Computed values

Calculations on silicon carbide (SiC) (P63/mmc, no. 194) with MACE-MPA-0 (machine-learned potential) yield an energy relative to the P63mc (form 1) phase of 895.4 meV per atom.